Simulation summary

At the HISS level, a pair made of interstitial F and a Sn-on-Ga substitution in InGaZnO4 (space group P2/m) (ordered-cation model, N↑ − N↓ equivalent to 1 μB at q = +1 and 0 μB at q = 0) (remark: one vibration describes it poorly; such barriers missed their lab check, and real ones can be far lower) shows a classical electron capture barrier at charge +1 from the configuration coordinate diagram of 0.10 eV.
At the LC-ωPBE-D3(BJ)/SMD//B3LYP-D4 level, the HF-assisted [BF3-F]⁻ + H2O reaction (B–F bond cleavage, aqueous) (with 3 extra water molecules treated explicitly, 1 mol L⁻¹ etchant, direct pathway involving no adduct) (remark: this method missed its lab check) shows a Gibbs free energy of association of the separated reactants into the reactant complex at 25 °C of 31.6 kJ/mol, a G(TS) − G(separated reactants) for B–O bond making, B–F bond breaking and 3 H transfers at 25 °C of 151.9 kJ/mol and a ΔG_PC relative to isolated reactants (T = 25 °C) of 49.1 kJ/mol.
At the LAK on r2SCAN geometries level, GaSb (F-43m) with Be on 1.56% of the Ga sites (2.7×10²⁰ cm⁻³) (periodic array of neutral dopants, at the undoped r2SCAN+rVV10 lattice, no spin-orbit coupling) (remark: not checked against measurements) shows a Fermi energy measured down from the top of the valence band in the dopant-free host with as many holes and a uniform neutralizing background of 0.164 eV.
At the r²SCAN level, an O atom (neighbours Ga at 1.82 Å (which has 5 O), Zn at 1.90 Å (4 O), In at 2.12 Å (6 O); 4.23 Å from the defect) at an O vacancy holding one H (charge 0; as H on metal; the missing O was bonded to 3 Ga and 1 Zn; nearest metals Ga at 1.7 Å, Ga at 1.9 Å, Ga at 2.5 Å, Zn at 2.7 Å and Ga at 3.6 Å) in amorphous oxide with a metal composition of In:Ga:Zn = 1:4:1 (remark: not checked against measurements; a learned potential made the glass; it may ionize in a larger cell; this form is never the stable one in HSE06) shows a ¹⁷O a_iso of -82.0 MHz, a principal value of A(¹⁷O) with the smallest magnitude of -73.0 MHz, an intermediate-magnitude principal value of the ¹⁷O hyperfine tensor of -73.0 MHz and a principal ¹⁷O hyperfine coupling constant of largest magnitude of -101 MHz.
At the LDA level, wurtzite-structure GaN containing 8.33 at.% beryllium and 8.33 at.% hafnium relative to total cations (zero stress, one Ga40Be4Hf4N48 special quasirandom structure (SQS)) (remark: not checked against measurements) shows an open-circuit LA velocity along c, v_L^D of 7.42 km/s.
At the RPBE//rev-vdW-DF2 level, the reaction Si2H6* → SiH3SiH2* + H* on Si-terminated Mo3Si(110) precovered with 3.0 CO per nm² (1.35 nm² cell) (remark: an adsorbate has partly split; the saddle has no imaginary mode on a rigid slab) shows a barrier height from the adsorbed reactant to the transition state of 0.06 eV and an E_a,rev (from separately adsorbed products) of 0.39 eV.
At the HSE06 ΔSCF level, an O atom (bonded to 4 Hf at 2.11 to 2.36 Å; 2.7 Å from the defect's centre; 3.4 Å into the amorphous HfO2 from the interface) at an O vacancy (charge +2; 1.9 Å into the amorphous HfO2 from the interface) in a stack of a-HfO2-coated a-InGaZnO4 (remark: atoms' shifts narrowly missed their lab check; one small model of the interface; includes a wider rearrangement of the stack; atoms move off their sites; the defect has rebonded away from its first site) shows a defect-induced shift in the O 1s binding energy of the same atom of 0.53 eV.
According to r2SCAN+rVV10, Zr adatom on free-standing 1L 1H-MoTe2 with one V_Mo point defect (in its adsorbed configuration) has a net Bader charge of Zr of 1.32 e, a Hirshfeld spin moment of Zr of 0.67 μ_B, a total spin moment of the cell of 2 μ_B and a minimum Zr–Te distance of 2.66 Å.
At the HSE06-D3(BJ)//r2SCAN+rVV10 level, the reaction Al(OiPr)* + F* + iPrOH(g) → Al(OiPr)2* + HF(g) at the added Al atom (originally bonded to 5 F) on α-AlF3(01-12) with one added AlF3 unit (1.92 nm² cell) (remark: not checked against measurements) shows a reaction energy of the ligand uptake step of -0.10 eV.
According to r2SCAN ΔSCF, an O atom (neighbours Ga at 1.94 Å (which has 4 O), Zn at 2.00 Å (4 O), Zn at 2.02 Å (3 O), Zn at 2.04 Å (4 O); 2.5 Å from the defect) at an O vacancy (charge 0; the missing O was bonded to 2 In and 2 Zn; nearest metals Zn at 1.6 Å, In at 1.9 Å, In at 2.4 Å, Zn at 2.6 Å and Ga at 3.3 Å) in amorphous In-Ga-Zn oxide (In:Ga:Zn = 1:1:2) (remark: not checked against measurements; a learned potential made the glass) has an O 1s core-level shift (CLS) from the mean O binding energy in the pristine film of 0.74 eV.
According to RPBE on r2SCAN+rVV10 geometries, one Sc atom on free-standing monolayer 1T-PtSe2 with two Se vacancies, one in each face and as close as they can be (remark: not checked against measurements; may not be converged; a trap on the path costs more to leave; leaving the opening costs more) has a barrier to cross the sheet from its landing position of 0.23 eV.
According to ωB97M-V/SMD//B3LYP-D4, the aqueous cleavage of the Ge-Ge bond of GeH2(GeH3)-GeH3 (a cluster model of germanium) by HF (4 further explicit waters, etchant at 1 mol/L, direct path with no adduct) (remark: this method missed its lab check; a structure keeps a stray imaginary mode) has a Gibbs free energy of the transition state (Ge–F formation, Ge–Ge cleavage and 4 H transfers) relative to the separated reactants at 25 °C of 152.4 kJ/mol.
At the r2SCAN-D4//ωB97X-D3(BJ) level, the gas-phase protolysis Mo((CH3)3CN)2(N(CH3)2)2 + H2O2 → Mo((CH3)3CN)2(N(CH3)2)(OOH) + HN(CH3)2 (remark: the same calculation in ωB97M-V missed its lab check on activation energies) shows an enthalpy of activation at 298 K (singlet pathway, from separated reactants) of -22.8 kJ/mol.
According to HSE06, a pair made of a N-on-O substitution and an In-on-Zn substitution in ZnO (charge +1, spin 1/2, about C1 symmetry, nucleus: O with 4 Zn at 1.97 to 1.99 Å, 3.12 Å from the atom with the most spin) has a spin-up minus spin-down p occupation in the atom's PAW sphere of 0.039 electrons.
At the r2SCAN+rVV10 level, GaN:Ca,Hf (8.33 and 8.33 cat%, respectively), layered hexagonal structure with the layers fixed flat (ε_xx = ε_yy = -2% referred to the wurtzite phase's (0001) plane, one SQS realization, Ga40Ca4Hf4N48) shows an average QTAIM atomic charge of Ga of 1.66 e, an average QTAIM atomic charge of Ca of 1.40 e, an average QTAIM atomic charge of Hf of 2.37 e and an average QTAIM atomic charge of N of -1.70 e.
According to r2SCAN on HSE06 geometries, a pair made of a W-on-Hf substitution and a Sn-on-Hf substitution in monoclinic HfO2 (charge -1, spin 1/2, about C1 symmetry, nucleus: Sn with 6 O at 2.06 to 2.39 Å, part of the defect, 3.43 Å from the atom with the most spin) (remark: this charge is never the stable one; may be spin-contaminated) has a N↑ − N↓ in the atom's Voronoi cell of -0.346 electrons.
According to rev-vdW-DF2, the Si-terminated IrSi(011) slab with H substituted at one Si site 2.7 Å below the surface (lattice constants ordered b < a < c) (remark: this method missed its lab check on pure metals; reference state: a whole plane shifted sideways, so it may depend on the slab's size) has a seg. energy (ref. like site at depth 4.5 Å, negative favors this site) of 0.01 eV.
According to r²SCAN, an O atom (bonded to 4 In; 3.82 Å from the defect) at interstitial H (charge +1; as a hydroxyl; nearest metals In at 2.7 Å, In at 2.7 Å, In at 2.7 Å, In at 3.2 Å and In at 3.8 Å) in amorphous In2O3 (remark: such values missed their lab check; a learned potential made the glass; the structure isn't a minimum in HSE06) has a C_Q(¹⁷O) of 2.26 MHz and a quadrupole asymmetry parameter η of 0.25.
At the rev-vdW-DF2 level, atomic N on the stepped Rh(211) surface (1.4 N atoms/nm², most stable site) shows a lowest of the three vibrational frequencies of N (host atoms fixed) of 462 cm^-1, a middle of the three vibrational frequencies of N (host atoms fixed) of 513 cm^-1 and a vibrational wavenumber of N in the frozen host (highest of its three modes) of 515 cm^-1.
At the r²SCAN level, a Ga atom (bonded to 5 O; 3.91 Å from the defect) at an O vacancy with one H 3.9 Å away (charge +1; as H on metal; the missing O was bonded to 3 Ga; the metals nearest to the vacant site are Ga at 1.8 Å, Ga at 2.1 Å, Ga at 2.4 Å, Ga at 2.9 Å and Ga at 3.2 Å) in Ga-Zn-O in the amorphous phase (Ga:Zn at. ratio 5:1) (remark: not checked against measurements; a learned potential made the glass; without the cell's charged background, about 0.2 eV higher per unit of positive charge; with the core hole its sign may differ) shows an initial-state Ga 1s core-level shift (CLS) from the mean Ga binding energy in the defect-free film of 0.10 eV and an initial-state Ga 1s core-level shift (CLS) from the same atom's binding energy in the pristine structure of 0.03 eV.
At the ωB97M-V/C-PCM//B3LYP-D4 level, the reaction of HF with SiF-O in water that breaks its Si-O bond at a corner of the prism Si6O9, on the edge between the two triangles, with H at the other corners (cluster model of SiO2) (associative pathway, 3 additional explicit waters, etchant concentration 1 mol/L) (remark: this method missed its lab check) shows a Gibbs free energy of activation ΔG‡ at 25 °C for the greatest climb from the reactants or any previously reached minimum of 66.5 kJ/mol and a log10 of the per-bond transition state theory rate in s⁻¹ at 25 °C in 1 M etchant of 1.1.
At the PBEsol ΔSCF on r2SCAN+rVV10 geometries level, a surface Ga atom (bonded to 3 O, and to Cl of the adsorbate; 0.1 Å below the adsorbate-free surface's top heavy atom; Ga-O 1.81 to 1.87 Å, Ga-adsorbate Cl 2.31 Å) beside reacted SiMe3Cl (split into C3H9Si (on O) and Cl (on Ga)) on beta-Ga2O3 (010) (clean surface) (θ = 0.73 nm⁻²) (remark: its lab check passed, but had no case like this; the surface is metastable, as it has a lower form; its calibration, in a metal, may not carry over; other products may be lower) shows an E_B(Ga 2p3/2) (adsorbate-free surface E_vac = 0, calibrated to one experimental line) of 1123.76 eV.
At the HSE06 ΔSCF on r2SCAN+rVV10 geometries level, an F atom (bonded to Ga of the surface) of reacted XeF2 (split into Xe (with no bond to the surface), F (on Ga) and F (on As)) on pristine In0.5Ga0.5As(110) (θ = 0.69 nm⁻²) (remark: its lab check passed, but had no case like this; the alloy is an ordered stand-in; other products may be lower) shows an E_B(F 1s) (adsorbate-free surface E_vac = 0, calibrated to one experimental line) of 687.94 eV.
According to ωB97M-V/C-PCM//B3LYP-D4, HF-induced splitting of MoO2(OH)-OMoO2OH (MoO3 model cluster) at its Mo–O bond under aqueous conditions (3 added explicit waters, c(etchant) = 1 mol/L, via initial addition of the new group to the metal) (remark: this method missed its lab check; the metal has fewer neighbors than in many solids, so may react far more easily than its film; the metal may hold too few waters; ωB97M-V's barriers on metals are below measured ones; forms with a further bridge, which can be much lower, were left out) has a Gibbs free energy of activation ΔG‡ at 25 °C for the greatest climb from the reactants or any previously reached minimum of 44.0 kJ/mol and a log10 of the per-bond transition state theory rate in s⁻¹ at 25 °C in 1 M etchant of 5.1.